First-principles data

ordered Cd$_{0.2}$Hg$_{0.8}$S$_{0.4}$Se$_{0.6}$ (space group I$\bar{4}$m2) by PBEsol → volume 27.4 Å³ per atom
SrRuGe3 (space group I4mm), (100) surface, 13.3 Å film by N12 (remark: doubtful: it includes the strain energy of another functional's geometry) → surface energy 0.93 J/m²
Cu$_{2}$La$_{2}$O$_{5}$ (space group Pbam) by HSE06 (remark: doubtful: it includes the strain energy of another functional's geometry) → energy of formation -2.12 eV per atom
KAs$_{4}$O$_{6}$Br (space group P6/mmm), neutral native K interstitial, 36-atom supercell, referenced to the pure elements by LDA (remark: doubtful: it includes the strain energy of another functional's geometry) → defect formation energy -0.05 eV
SrMg5Ni2 (space group C2/m) by PBEsol → density of states within about 0.4 eV of the Fermi level 0.552 states/eV per atom
K$_{2}$H$_{2}$FeOF$_{5}$ (space group C2/c), Cs atom occupying a K lattice site, 1 out of 8 by r2SCAN+rVV10 → net spin moment of the cell 20 μB, largest spin moment on one atom 4.140 μB
Ti5Pt4Pd (space group P4/mmm), (110) surface, 5.9 Å film by HSE06 → computed band gap 0.00 eV
Zn$_{6}$PbBeS$_{8}$ (space group Cm), neutral Be antisite on the Zn site (site 1 of 6), 32-atom supercell, referenced to the pure elements by r2SCAN → defect formation energy -0.01 eV
thortveitite (Sc2Si2O7) (space group C2/m), As substituting for Sc, 1 in 8 by HSE06 (remark: doubtful: it includes the strain energy of another functional's geometry) → substitution energy 8.19 eV
CoAu3Al6 (space group P3m1) by r2SCAN+rVV10 → density of states within about 0.4 eV of the Fermi level 0.219 states/eV per atom
ordered Cs$_{2}$SnBr$_{0.5}$Cl$_{1.5}$I$_{2}$ (space group C2/m) by LDA → energy of mixing from Cs2SnCl2I2 and Cs2SnBr2I2 in the I4/mmm structure 1.243 meV/atom
Ga$_{8}$N$_{2}$AsP$_{3}$Sb$_{2}$ (space group C2) by r2SCAN → hole mass (harmonic mean over directions) 0.262 m_e, energy of mixing from Ga4NAs2Sb and Ga4NP2Sb in the I-42m structure 1.134 meV/atom